Simulation summary

Ta<sub>3</sub>Nb<sub>4</sub>Mo<sub>4</sub> in #12
functional: r2SCAN
absorption of a small sphere in water (400 to 700 nm): 12 μm²/μm³
absorption of a small sphere in water (700 to 1350 nm): 4.0 μm²/μm³